ωB97M(2)//PBE0-D3(BJ) predicts that the gas-phase reaction SnMe3(NHtBu) → SnMe3(NH2) + Me2C=CH2 (remark: not checked against measurements) has a ΔH(298 K) of reaction of 67.0 kJ mol⁻¹.

RPBE//PBE0-D3(BJ) predicts that the gas-phase reaction CH3N(CH3)CHCHN(CH3)CH3 → CH3N(CH3)CHCHNCH3 + CH3 has an enthalpy change for the reaction at 298 K of 186.6 kJ mol⁻¹.

optB88-vdW//PBE0-D3(BJ) predicts that the gas-phase reaction Al(C2H5)2Cp → Al(C2H5)Cp + C2H5 (remark: not checked against measurements) has an enthalpy change for the reaction at 298 K of 277.0 kJ mol⁻¹.

ωB97M-V//PBE0-D3(BJ) gives the gas-phase reaction Rh(CH2CHCHCH2)Cp → Rh(CH2CHCHCH)Cp + H (remark: not checked against measurements) an enthalpy change for the reaction at 298 K of 400.8 kJ mol⁻¹.

ωB97M(2)//PBE0-D3(BJ) gives the gas-phase reaction SiPh(OMe)3 + HF → SiF(OMe)3 + C6H6 (remark: not checked against measurements) a ΔH(298 K) of reaction of -140.5 kJ mol⁻¹.

PBE0-D3(BJ)//ωB97X-D3(BJ) gives the gas-phase protolysis Ru(EtCp)2 + HCl → Ru(EtCp)Cl + EtCpH (EtCpH: 1-ethylcyclopentadiene) (remark: the same calculation in ωB97M-V missed its lab check on transition metals' reaction enthalpies) a molar reaction enthalpy ΔrH at T = 298 K of 189.5 kJ mol⁻¹.

CCSD(T)//ωB97X-D3(BJ) gives the gas-phase oxidative addition Pt(CH3)2 + NH3 → PtH(CH3)2(NH2) (remark: the same calculation in ωB97M-V missed its lab check on transition metals' reaction enthalpies; a species has a lower, rearranged form) a molar reaction enthalpy ΔrH at T = 298 K of 5.8 kJ mol⁻¹.

r2SCAN-D4//ωB97X-D3(BJ) gives the protonolysis reaction CuCl(g) + H2O2(g) → Cu(OOH)(g) + HCl(g) (remark: the same calculation in ωB97M-V missed its lab check on transition metals' reaction enthalpies) a molar reaction enthalpy ΔrH at T = 298 K of 97.0 kJ mol⁻¹.

CCSD(T)//PBE0-D3(BJ) gives the gas-phase reaction SiH(NMe2)3 + H2O → Si(NMe2)3(OH) + H2 a ΔH(298 K) of reaction of -104.7 kJ mol⁻¹.

PW6B95-D3(BJ)//ωB97X-D3(BJ) gives the gas-phase ligand exchange Al(CH3CH(CH3)O)(CH3)2 + SiH2Cl2 → Al(CH3CH(CH3)O)(CH3)Cl + SiH2ClCH3 (remark: not checked against measurements) a molar reaction enthalpy ΔrH at T = 298 K of -81.1 kJ mol⁻¹.

r2SCAN-D4//ωB97X-D3(BJ) gives the oxidative addition reaction Mo(CO)5 + CH4 → MoH(CH3)(CO)5 in the gas phase (remark: the same calculation in ωB97M-V missed its lab check on transition metals' reaction enthalpies) a molar reaction enthalpy ΔrH at T = 298 K of 90.2 kJ mol⁻¹.

ωB97M(2)//PBE0-D3(BJ) gives the gas-phase reaction Ti(N(CH3)2)3Cp → Ti(N(CH3)2)2Cp + N(CH3)2 (remark: not checked against measurements) an enthalpy change for the reaction at 298 K of 290.5 kJ mol⁻¹.

ωB97M-V//PBE0-D3(BJ) predicts that the gas-phase reaction CH3CHNCH3 → CH3CHN + CH3 has an enthalpy change for the reaction at 298 K of 311.9 kJ mol⁻¹.

r2SCAN-D4//ωB97X-D3(BJ) gives the gas-phase reaction Si(CH3)3(NHSi(CH3)3) + cyclo[CH2SiH2CH2SiH2] → Si(CH3)3(CH2SiH2CH2SiH2NHSi(CH3)3) (second reactant: a molecular model of a carbosilane ring of two Si; surface modeled: a low-k organosilicate) (remark: not checked against measurements) a molar reaction enthalpy ΔrH at T = 298 K of -90.0 kJ mol⁻¹.

CCSD(T)//PBE0-D3(BJ) predicts that the gas-phase reaction SiBr2(CH3)2 → SiBr2CH3 + CH3 (remark: not checked against measurements) has an enthalpy change for the reaction at 298 K of 381.8 kJ mol⁻¹.

ωB97M-V//PBE0-D3(BJ) gives the gas-phase reaction Al(CH3)2Cp → Al(CH3)2 + Cp (remark: not checked against measurements) an enthalpy change for the reaction at 298 K of 347.2 kJ mol⁻¹.

r2SCAN-D4//PBE0-D3(BJ) predicts that the gas-phase reaction W(NMe2)6 + H2O → W(NMe2)5(OH) + HNMe2 (remark: not checked against measurements) has a ΔH(298 K) of reaction of -24.7 kJ mol⁻¹.

PW6B95-D3(BJ)//ωB97X-D3(BJ) predicts that the gas-phase ligand exchange InCl3 + SiH2Cl2 → InHCl2 + SiHCl3 (remark: not checked against measurements) has a molar reaction enthalpy ΔrH at T = 298 K of -4.8 kJ mol⁻¹.

CCSD(T)//PBE0-D3(BJ) gives the gas-phase reaction SiO → O + Si (remark: not checked against measurements) an enthalpy change for the reaction at 298 K of 781.4 kJ mol⁻¹.

RPBE//PBE0-D3(BJ) gives the gas-phase reaction Al(acac)(CH3)2 → Al(acac)(CH3) + CH3 (acac: acetylacetonate) (remark: not checked against measurements) an enthalpy change for the reaction at 298 K of 299.0 kJ mol⁻¹.

PBE0-D3(BJ)//ωB97X-D3(BJ) gives the gas-phase reaction RuO4 + Si(OSiH3)3 → RuO3 + Si(O)(OSiH3)3 (second reactant: a molecular model of an E′ centre, which is a threefold Si with an unpaired electron; surface modeled: silica) (remark: not checked against measurements; the pair has a much lower bound form, so the molecule may stay on the site instead) a molar reaction enthalpy ΔrH at T = 298 K of -112.5 kJ mol⁻¹.

r2SCAN+rVV10//PBE0-D3(BJ) gives the gas-phase reaction Al(dmap)Cl2 → AlCl2 + dmap (dmap: 1-dimethylamino-2-propoxide) (remark: not checked against measurements) an enthalpy change for the reaction at 298 K of 555.7 kJ mol⁻¹.

PBE0-D3(BJ) predicts that the gas-phase reaction SiCl2(CH3)2 → SiCl2CH3 + CH3 (remark: not checked against measurements) has an enthalpy change for the reaction at 298 K of 377.0 kJ mol⁻¹ and a ΔS_rxn (298 K, 1 bar) of 170 J/(mol K).

CCSD(T)//ωB97X-D3(BJ) predicts that the addition reaction OsO4 + HCl → OsO3(OH)Cl in the gas phase (remark: not checked against measurements) has a molar reaction enthalpy ΔrH at T = 298 K of 54.5 kJ mol⁻¹.